At the SevenNet-0 (machine-learned potential) level, LaScAl2O6 (P4/mmm) (+0.75% shear strain between [100] and [001]) shows a ΔE vs. the undeformed cell of 0.182 meV/atom and a shear stress of 0.747 GPa.
At the SCAN+rVV10 level, In3B3N4As2 (Amm2, #38) shows an atomic volume of 16.6 Å^3/atom.
At the HLE17 level, YbBiO4 (I4_1/amd, #141) (remark: doubtful) shows a directionally averaged hole effective mass (harmonic mean) of 2.781 m₀.
According to rev-vdW-DF2, PtS2 (P6_3mc, #186) (cell parameters taken from PbS2) has a stiffness matrix element C44 of 8.72 GPa.
According to HSE06, a sheet of WMo2S6 (in-plane ε_xx = ε_yy = +1.5%) has a calculated band gap of 1.80 eV.
At the PBEsol level, SiO2 (P6_222, #180) (under uniaxial strain of -1.6% in the [0001] direction) (remark: doubtful) shows a directionally averaged hole effective mass (harmonic mean) of 2.415 m₀.
According to PBEsol, Mg3MnO4 (Pmmm, #47) (biaxially strained by +0.8% in the (010) plane) has a maximum first-shell Mn–neighbour separation r_max of 2.200 Å and a lattice strain Δd/d_0 of the (010) planes of -0.624 %.
According to HSE06, Na2SiAsP (Ima2, #46) has an atomic volume of 23.0 Å^3/atom.
At the PBEsol level, SbInO3 (Pnma, #62) shows a formation enthalpy of -1.45 eV atom⁻¹.
According to rSCAN, CoTi3Cu4 (P4mm) (+5.4% shear strain between [110] and [001]) has a calculated band gap of 0.00 eV.
At the r2SCAN+rVV10 level, TiMoS2Te2 (P-6m2) shows an atomic volume of 22.3 Å^3/atom.
According to optPBE-vdW, Sn2Zn2TeSSe2 (P3m1) (at 2 GPa) has an atomic volume of 27.5 Å^3/atom.
At the PBEsol level, HfFeRhIn (F-43m, #216) shows a lowest q = 0 optical phonon frequency ν_opt (minus sign if imaginary) of 161.1 cm⁻¹.
At the PBEsol+DMFT level, MnAl (Pm-3m, #221) (under uniaxial strain of -1.5% in the [111] direction) shows a maximum PM-phase persistent d-shell moment of 1.941 μ_B, a highest instantaneous on-site magnetic moment of the d electrons of 2.553 μ_B and a QP mass enhancement of 4.262.
According to r2SCAN, TaNi4Al5 (P4/mmm, #123) (biaxially strained by +1.5% in the (001) plane) (remark: doubtful) has a ΔE vs. the undeformed cell of 3.592 meV/atom.
At the r2SCAN+rVV10 level, Mn4AgC2As (P-6m2, #187) shows an atomic volume of 11.7 Å^3/atom.
According to PBEsol, HgVF6 (R-3, #148) has a formation enthalpy of -2.29 eV atom⁻¹.
According to r2SCAN, V2B (I4/mcm) (at 5 GPa) has a mean density of states in a window of roughly ±0.2 eV centred on E_F of 0.558 states/eV per atom.
According to r2SCAN50, 3R-MoS2 has a calculated lowest direct band-gap energy E_dir of 4.531 eV.
According to PBEsol, SrCu2S2 (P-3m1, #164) has a calculated lowest direct band-gap energy E_dir of 0.926 eV.
According to MN15-L, 3R-NbS2 has a R at 589 nm of 24.78 %, a n(589 nm) of 2.947, an optical constant k at λ = 589 nm of 0.302, a n(193 nm) of 2.096 and an optical constant k at λ = 193 nm of 2.248.
According to r2SCAN, ZrTiFe2Ir2Al2 (P-4m2, #115) has an atomic volume of 14.0 Å^3/atom.
At the PBEsol level, TaNb2Mo8 (C2/m) shows an atomic volume of 15.9 Å^3/atom.
According to rev-vdW-DF2, InTa3Bi5 (P6/mmm, #191) (biaxially strained by -2% in the (10-10) plane) has a mean density of states in a window of roughly ±0.2 eV centred on E_F of 0.533 states/eV per atom.